Simulation summary

We ran DFT (PBEsol) on Al$_{2}$B$_{6}$P$_{2}$Sb$_{5}$As (#8) and found that its volume is 18 Å³ per atom.